{"formula": "a Si dangling bond (backed by three Si) with added F near the interface of HfSiO4 on Si(001)", "case": "0.6 Å into the Si from interface 2, the lower (001) face of Si against HfSiO4", "xc": "HSE06", "remark": "one site in one model", "net spin moment (charge state 0) [μB]": 0.00, "length of the F atom's shortest bond, to Si (charge state 0) [Å]": 1.609, "intrinsic atomic orbital (IAO) charge of the F atom (charge state 0) [e]": -0.54}
{"formula": "Cu_Ga-H complex near the a-HfO2/a-InGaZnO4 interface", "case": "3.1 Å into the amorphous InGaZnO4 from interface 1", "xc": "HSE06", "remark": "one site in one model", "net spin moment (charge state 0) [μB]": 1, "largest Hirshfeld spin of one atom, on Cu (charge state 0) [μB]": 0.73}
{"formula": "Se vacancy with added H near the interface of amorphous Al2O3 on monolayer WSe2", "case": "1.6 Å into the monolayer WSe2 from interface 1", "xc": "HSE06+D3(BJ)", "remark": "one site in one model; the passivant doesn't stay bonded at the defect; the defect moves or rebonds away from this site; its depth differs with its charge", "net spin moment (charge state 0) [μB]": 1, "length of the H atom's shortest bond, to O (charge state 0) [Å]": 0.960, "intrinsic atomic orbital (IAO) charge of the H atom (charge state 0) [e]": 0.42, "largest Hirshfeld spin of one atom, on W (charge state 0) [μB]": 0.54}
{"formula": "a regular Si-Si bond with added N near the interface of Si4O5N2 on Si(001)", "case": "0.1 Å into the amorphous Si4O5N2 from interface 2", "xc": "HSE06", "remark": "one site in one model; the defect moves or rebonds away from this site", "net spin moment (charge state -1) [μB]": 0.00, "length of the N atom's shortest bond, to Si (charge state -1) [Å]": 1.719, "intrinsic atomic orbital (IAO) charge of the N atom (charge state -1) [e]": -1.08}
{"formula": "interstitial hydrogen near the interface between amorphous SiO2 and monolayer MoS2", "case": "0.4 Å into the monolayer MoS2 from interface 2, bonded to 1 O at charge +1, bonded to 1 S at charge -1", "xc": "HSE06+D3(BJ)", "remark": "one site in one model", "net spin moment (charge state 0) [μB]": 1, "length of the H atom's shortest bond, to S (charge state 0) [Å]": 1.376, "intrinsic atomic orbital (IAO) charge of the H atom (charge state 0) [e]": 0.10, "largest Hirshfeld spin of one atom, on Mo (charge state 0) [μB]": 0.68}
{"formula": "interstitial O near SiO2 on the (0001) and (000-1) faces of 4H-SiC", "case": "7.2 Å into the 4H-SiC from interface 1, the Si face, (0001), of 4H-SiC against SiO2, bonded to 1 C + 2 Si at charge +2, bonded to 4 Si at charge -2", "xc": "HSE06", "remark": "one site in one model; its depth differs with its charge", "net spin moment (charge state +1) [μB]": 1, "length of the O atom's shortest bond, to C (charge state +1) [Å]": 1.384, "intrinsic atomic orbital (IAO) charge of the O atom (charge state +1) [e]": -0.56, "largest Hirshfeld spin of one atom, on C (charge state +1) [μB]": 0.54}
{"formula": "free-standing graphene membrane with a 21.8° 5-7 tilt grain boundary and one N atom", "case": "where it lands", "xc": "HSE06-D3(BJ) on r²SCAN+rVV10 geometries", "remark": "bonds of the sheet break open", "net spin moment [μB]": 1}
{"formula": "near-interface oxygen vacancy in the Al2O3/As-terminated GaAs(001) stack", "case": "5.9 Å into the amorphous Al2O3 from interface 1, the upper As-terminated (001) face of GaAs against Al2O3, at a site bonded to 3 Al", "xc": "HSE06", "remark": "one site in one model", "net spin moment (charge state +2) [μB]": 0.00, "shortest distance across the vacancy, Al-Al (charge state +2) [Å]": 4.51}
{"formula": "Si on Sn's site in free-standing monolayer SnS (puckered)", "xc": "HSE06", "remark": "the same atoms are lower as another defect; such sites, shapes and spins missed their lab check", "net spin moment (charge +2) [μB]": 0.0, "distance from the Si atom to its nearest neighbour, S (charge +2) [Å]": 2.03, "Bader charge of the Si atom (charge +2) [e]": 2.56, "net spin moment (charge +1) [μB]": 1, "distance from the Si atom to its nearest neighbour, S (charge +1) [Å]": 2.13, "Bader charge of the Si atom (charge +1) [e]": 1.95}
{"formula": "single arsenic vacancy near the interface of fully strained In0.5Ga0.5As on (001)-oriented InP", "case": "3.7 Å into the In0.5Ga0.5As from interface 1, at a site bonded to 2 Ga + 2 In", "xc": "HSE06", "remark": "one site in one model", "net spin moment (charge state +2) [μB]": 1, "shortest distance across the vacancy, In-In (charge state +2) [Å]": 3.92, "largest Hirshfeld spin of one atom, on In (charge state +2) [μB]": 0.26}
{"formula": "O vacancy near the a-Al2O3/c-In2O3(001) (bixbyite) interface", "case": "7.2 Å into the bixbyite In2O3 from interface 2, at a site bonded to 4 In", "xc": "HSE06", "remark": "one site in one model", "net spin moment (charge state +1) [μB]": 1, "shortest distance across the vacancy, In-In (charge state +1) [Å]": 3.47, "largest Hirshfeld spin of one atom, on In (charge state +1) [μB]": 0.12}
{"formula": "interstitial hydrogen near the interface between amorphous Al2O3 and monolayer MoS2", "case": "0.1 Å into the monolayer MoS2 from interface 2, bonded to 1 O at charge +1, bonded to 1 Al at charge -1", "xc": "HSE06+D3(BJ)", "remark": "one site in one model", "net spin moment (charge state -1) [μB]": 0.00, "length of the H atom's shortest bond, to Al (charge state -1) [Å]": 1.612, "intrinsic atomic orbital (IAO) charge of the H atom (charge state -1) [e]": -0.28}